indium zirconium sulfide InZr<sub>3</sub>S<sub>6</sub> in P2<sub>1</sub>/m, monoclinic by r2SCAN => Fermi-level DOS projected onto In 5s orbitals (per eV per In atom) 0.039, Fermi-level DOS projected onto In 5p orbitals (per eV per In atom) 0.057, Fermi-level DOS projected onto Zr 4d orbitals (per eV per Zr atom) 1.05, Fermi-level DOS projected onto S 3p orbitals (per eV per S atom) 0.086
Ca2MgGa3Al4 in P-4m2 by r2SCAN => optical dielectric constant (real part, 633 nm) 7.4, imaginary permittivity ε″ at 633 nm 33
Hf3Ru3GeAs2 in P-62m, 99Ru Mössbauer spectrum by r2SCAN => Ru IS vs. Ru metal -0.44 mm/s, Ru Mössbauer quadrupole coupling constant e²qQ -0.38 mm/s, Ru-site V<sub>zz</sub> -4.87 ×10²¹ V/m², (V<sub>xx</sub> − V<sub>yy</sub>)/V<sub>zz</sub> at the Ru site 0.16
titanium copper silicide Ti<sub>2</sub>CuSi<sub>4</sub> in Cmcm, orthorhombic by r2SCAN => heat of formation -0.5 eV per atom
Rb2CuGeCl5 in Cmc21 by HSE06 => theoretical band-gap energy 2.9 eV
Sr<sub>2</sub>YCo<sub>2</sub>GaO<sub>7</sub> in Ima2, orthorhombic by HSE06 => theoretical smallest direct gap 3.29 eV
intermetallic Mg<sub>8</sub>IrPd<sub>2</sub> in Immm, orthorhombic by r2SCAN => colour parameter L* 82, CIELAB a* 4, CIELAB yellow-blue coordinate b* 3, chroma (C*<sub>ab</sub>) 5
strontium tin phosphide SrSn<sub>2</sub>P<sub>2</sub> in R-3m, rhombohedral by r2SCAN+rVV10 => volume-specific absorption cross-section σ<sub>abs</sub>/V of a small sphere in H₂O (400–700 nm) 6.3 μm²/μm³, volume-specific absorption cross-section σ<sub>abs</sub>/V of a small sphere in H₂O (700–1350 nm) 2.2 μm²/μm³